formula & space group & functional & result \\
\hline
NbMoTe₄ & P2₁/m, no. 11 & rVV10 & ρ 7.136 g/cm^3; avg. NN distance rNN 2.810 Å; unit-cell parameter a 6.639 Å; cell parameter along the b axis 3.585 Å; lattice parameter c 13.69 Å; angle between the a and c axes of the conventional cell 93.16 degrees \\
Ta₃V₃Sb₂ & Pmm2, no. 25 & PBE & ρ 11.48 g/cm^3; avg. NN distance rNN 2.616 Å; unit-cell parameter a 5.084 Å; cell parameter along the b axis 5.223 Å; lattice parameter c 5.114 Å; average of the 14 shortest interatomic distances from the V site 2.992 Å \\
HfPtS₄ & P2/m, no. 10 & PBE+D3(BJ) & ρ 7.012 g/cm^3; avg. NN distance rNN 2.446 Å; unit-cell parameter a 5.622 Å; cell parameter along the b axis 3.596 Å; lattice parameter c 5.883 Å; angle between the a and c axes of the conventional cell 92.22 degrees \\
ordered Al₀.₇₅In₀.₂₅As & P-43m, no. 215 & r²SCAN & ρ 4.260 g/cm^3; avg. NN distance rNN 2.487 Å; unit-cell parameter a 5.780 Å; average of the 4 shortest interatomic distances from the Al site 2.470 Å \\